First-principles data

Q: What does r2SCAN+SOC give for a neutral Te vacancy (site 4 of 6) in MgCd2Zn3Te6 [Pm] (24-atom cell, from the pure elements) (remark: doubtful: it includes the strain energy of another functional's geometry)?
A: The defect formation energy is 2.87 eV.